Simulation summary

Q: What does a search for hops corrected in HSE06 (with a learned potential, which alone relaxed some or all structures) give for Cu₂S (space group P4₃2₁2) (ion: Cu, by: vacancy, directions: 1)?
A: The migration barrier for Cu by vacancies along the easiest path, by HSE06 is 0.23 eV.